| compound | space group | case | theory | remark | result |
|---|---|---|---|---|---|
| ClFeO | Pmmn | 2D slab, 1 layer | rVV10 | not the ground state | mean distance to the nearest neighbour 2.063 Å; height between the outermost atoms 5.238 Å; lattice constant a 3.310 Å; lattice constant b 3.734 Å |
| HfNiSi$_4$ | R$\bar{3}$m | (11$\bar{2}$0) slab, 5.5 Å film | GGA-PBEsol | - | mean distance to the nearest neighbour 2.344 Å; distance between the film's outermost nuclei 3.793 Å; shortest distance between two atoms 2.252 Å |
| SbSc | - | slab model of the (001) surface, about 12 Å thick, with Al for the outermost Sc | GGA-PBE | - | mean distance to the nearest neighbour 2.876 Å; height between the outermost atoms 9.412 Å; distance from a replaced site to the nearest atom of the rest of the film 2.775 Å |
| RuPt4 | I4/mmm | (110) surface, 5.9 Å film | GGA-PBE | - | mean distance to the nearest neighbour 2.697 Å; distance between the film's outermost nuclei 3.854 Å; shortest distance between two atoms 2.638 Å |
| RhRu$_3$ | Cmcm | (001) slab, 6.5 Å film | GGA-PBE | - | mean distance to the nearest neighbour 2.603 Å; distance between the film's outermost nuclei 4.311 Å; shortest distance between two atoms 2.582 Å |
| Ga3As2Sb | C2 | (100) surface, 6.2 Å film | GGA-PBEsol | - | mean distance to the nearest neighbour 2.481 Å; distance between the film's outermost nuclei 4.837 Å; shortest distance between two atoms 2.430 Å |
| SiO2 | - | (001) film, about 8 Å thick, with Sn for the outermost Si | GGA-PBE | - | mean distance to the nearest neighbour 1.808 Å; height between the outermost atoms 7.304 Å; distance from a replaced site to the nearest atom of the rest of the film 1.929 Å |
| TiSnS4 | P2/m | sheet, 2 layers | PBE+D3(BJ) | - | mean distance to the nearest neighbour 2.465 Å; height between the outermost atoms 8.606 Å; mean spacing of the layers 5.679 Å |
| SSeW | P$\bar{3}$m1 | 2D slab, 4 layers | PBE+D3(BJ) | - | mean distance to the nearest neighbour 2.453 Å; height between the outermost atoms 22.05 Å; mean spacing of the layers 6.282 Å |
| Ni2GeSi | Pmm2 | (110) surface, 9.1 Å film | GGA-PBE | - | mean distance to the nearest neighbour 2.347 Å; distance between the film's outermost nuclei 7.257 Å; shortest distance between two atoms 2.286 Å |
| corundum-type Ti2O3 | R-3c | (0001) surface, 6.9 Å film | GGA-PBEsol | - | mean distance to the nearest neighbour 1.908 Å; distance between the film's outermost nuclei 5.525 Å; shortest distance between two atoms 1.816 Å |
| HfSeTe | P3m1 | 2D slab, 2 layers | PBE+D3(BJ) | - | mean distance to the nearest neighbour 2.738 Å; height between the outermost atoms 9.771 Å; mean spacing of the layers 6.397 Å |
| Ge$_2$NiRu | P4/mmm | (110) slab, 6.4 Å film | GGA-PBEsol | - | mean distance to the nearest neighbour 2.504 Å; distance between the film's outermost nuclei 4.505 Å; shortest distance between two atoms 2.419 Å |
| ordered CdS$_{0.6}$Se$_{0.2}$Te$_{0.2}$ | R3m | (11$\bar{2}$0) slab, 8.5 Å film | GGA-PBEsol | - | mean distance to the nearest neighbour 2.532 Å; distance between the film's outermost nuclei 7.659 Å; shortest distance between two atoms 2.459 Å |
| O$_2$Zr | P4$_2$/nmc | (100) slab, 5.4 Å film | GGA-PBEsol | - | mean distance to the nearest neighbour 2.065 Å; distance between the film's outermost nuclei 3.808 Å; shortest distance between two atoms 2.041 Å |
| Al$_2$Fe$_3$Si$_3$ | P$\bar{1}$ | (100) slab, 8.4 Å film | GGA-PBEsol | - | mean distance to the nearest neighbour 2.295 Å; distance between the film's outermost nuclei 7.597 Å; shortest distance between two atoms 2.213 Å |
| BrMoTe$_4$ | P$\bar{1}$ | 2D slab, 1 layer | PBE+D3(BJ) | - | mean distance to the nearest neighbour 2.772 Å; height between the outermost atoms 4.601 Å; lattice constant a 6.781 Å; lattice constant b 15.44 Å |
| C40 CrSi$_2$ | - | (0001) slab, 8.5 Å film | GGA-PBE | doubtful | mean distance to the nearest neighbour 2.398 Å; distance between the film's outermost nuclei 6.463 Å; shortest distance between two atoms 2.338 Å |
| CHfN$_2$Ti$_2$ | I4/mmm | (110) slab, 8.8 Å film | GGA-PBEsol | - | mean distance to the nearest neighbour 2.069 Å; distance between the film's outermost nuclei 6.766 Å; shortest distance between two atoms 1.960 Å |
| AuPt | P$\bar{6}$m2 | (11$\bar{2}$0) slab, 6.9 Å film | GGA-PBEsol | - | mean distance to the nearest neighbour 2.652 Å; distance between the film's outermost nuclei 5.615 Å; shortest distance between two atoms 2.556 Å |
| ThGeTe | I4/mmm | (100) surface, 8.3 Å film | r²SCAN | - | mean distance to the nearest neighbour 2.946 Å; distance between the film's outermost nuclei 7.222 Å; shortest distance between two atoms 2.596 Å |
| AlCu | R$\bar{3}$m | (10$\bar{1}$0) slab, 6.3 Å film | GGA-PBEsol | - | mean distance to the nearest neighbour 2.477 Å; distance between the film's outermost nuclei 5.047 Å; shortest distance between two atoms 2.452 Å |
| CNTiW | P3m1 | (11$\bar{2}$0) slab, 4.3 Å film | DFT-LDA | - | mean distance to the nearest neighbour 2.013 Å; distance between the film's outermost nuclei 2.701 Å; shortest distance between two atoms 1.954 Å |
| LiPZn | - | slab model of the (110) surface, about 8 Å thick, with Cu for the outermost Li | GGA-PBEsol | - | mean distance to the nearest neighbour 2.378 Å; height between the outermost atoms 6.305 Å; distance from a replaced site to the nearest atom of the rest of the film 2.300 Å |
| NaYAsBr | R3m | (11-20) surface, 8.2 Å film | DFT-LDA | - | mean distance to the nearest neighbour 2.745 Å; distance between the film's outermost nuclei 6.582 Å; shortest distance between two atoms 2.633 Å |
| IrTe2 | P-3m1 | (10-10) surface, 13.6 Å film | GGA-PBE | - | mean distance to the nearest neighbour 2.621 Å; distance between the film's outermost nuclei 12.03 Å; shortest distance between two atoms 2.577 Å |
| MnP | - | slab model of the (100) surface, about 8 Å thick, with As for the outermost P | DFT-LDA | doubtful | mean distance to the nearest neighbour 2.251 Å; height between the outermost atoms 7.460 Å; distance from a replaced site to the nearest atom of the rest of the film 2.381 Å |
| Ti3CN2 | P-3m1 | (10-10) surface, 7.9 Å film | GGA-PBE | - | mean distance to the nearest neighbour 1.985 Å; distance between the film's outermost nuclei 6.605 Å; shortest distance between two atoms 1.895 Å |
| Ga$_2$InPSb$_2$ | I$\bar{4}$m2 | (100) slab, 4.3 Å film | GGA-PBEsol | - | mean distance to the nearest neighbour 2.493 Å; distance between the film's outermost nuclei 4.298 Å; shortest distance between two atoms 2.275 Å |
| ordered W$_{0.5}$Mo$_{0.5}$S$_{1.5}$Se$_{0.5}$ | Cm | 2D slab, 1 layer | r2SCAN+D3(BJ) | - | mean distance to the nearest neighbour 2.422 Å; height between the outermost atoms 3.272 Å; lattice constant a 3.203 Å; lattice constant b 5.547 Å |
| Fe | - | slab model of the (001) surface, about 13 Å thick, with Ta for the outermost Fe | GGA-PBEsol | - | mean distance to the nearest neighbour 2.454 Å; height between the outermost atoms 11.77 Å; distance from a replaced site to the nearest atom of the rest of the film 2.592 Å |
| LiAg3 | P63/mmc | (10-10) surface, 9.8 Å film | GGA-PBEsol | - | mean distance to the nearest neighbour 2.754 Å; distance between the film's outermost nuclei 7.957 Å; shortest distance between two atoms 2.701 Å |